{"formula": "N3 Na3 Re1", "sg": "Cmcm, orthorhombic", "xc": "HSE", "theoretical bandgap [eV]": 0.00}